Calculated properties

r²SCAN+rVV10 gives Sr2GaBr (P21/m, no. 11) a reflectivity (450 nm) of 39 %, a reflectivity (550 nm) of 41 %, a reflectivity (633 nm) of 43 % and a reflectivity (650 nm) of 43 %.
DFT (r2SCAN) predicts that Ti3AlN (C2/m, no. 12) has a reflectivity (450 nm) of 50 %, a reflectivity (550 nm) of 51 %, a reflectivity (633 nm) of 52 % and a reflectivity (650 nm) of 52 %.
DFT (r2SCAN) predicts that Zr5SbP2 (I4/mcm) has a reflectivity (450 nm) of 43 %, a reflectivity (550 nm) of 49 %, a reflectivity (633 nm) of 54 % and a reflectivity (650 nm) of 55 %.
DFT (r2SCAN) predicts that Ba5Al5Si (P-6m2) has a reflectivity (450 nm) of 49 %, a reflectivity (550 nm) of 49 %, a reflectivity (633 nm) of 51 % and a reflectivity (650 nm) of 51 %.